Calculated properties

CdZnCa<sub>8</sub>Ba<sub>2</sub> (I4/mmm, No. 139) | SOGGA | formation energy -0.05 eV per atom
HfAsP (P4/nmm, No. 129) | r2SCAN | formation energy -0.91 eV per atom